{"formula": "rhombohedral S3SbTl3", "sg": "R3m", "case": "electrons as charge carriers", "xc": "HSE06 with spin–orbit coupling", "max. power factor/τ (Seebeck magnitude ≥ 100 μV/K, T = 300 K) [×10¹⁰ W/(m K² s)]": 8.2}
{"formula": "monoclinic La4N2Se3", "sg": "C2/c", "case": "hole carriers", "xc": "HSE06 with spin–orbit coupling", "(PF/τ)_max (300 K) [×10¹⁰ W/(m K² s)]": 16, "(PF/τ)_max (600 K) [×10¹⁰ W/(m K² s)]": 22, "(PF/τ)_max (900 K) [×10¹⁰ W/(m K² s)]": 26}
{"formula": "TeS", "sg": "P1", "case": "holes", "xc": "HSE06 with spin–orbit coupling", "(PF/τ)_max (300 K) [×10¹⁰ W/(m K² s)]": 18, "(PF/τ)_max (600 K) [×10¹⁰ W/(m K² s)]": 47, "(PF/τ)_max (900 K) [×10¹⁰ W/(m K² s)]": 69}
{"formula": "monoclinic AgInTe3Zn", "sg": "Cm", "case": "electrons as charge carriers", "xc": "r2SCAN with spin–orbit coupling", "remark": "The undoped crystal's own electrons and holes change the coefficient by 10 μV/K or more up to 10¹⁸ per cm³ at 900 K, and the second set's often at heavier doping and lower temperature too. Those values hang on the gap, and on giving electrons and holes the same relaxation time. r2SCAN usually makes a gap too narrow. HSE06 gives these bands a gap of 0.87 eV", "max. power factor/τ (Seebeck magnitude ≥ 100 μV/K, T = 300 K) [×10¹⁰ W/(m K² s)]": 1.0, "max. power factor/τ (Seebeck magnitude ≥ 100 μV/K, T = 600 K) [×10¹⁰ W/(m K² s)]": 4.2}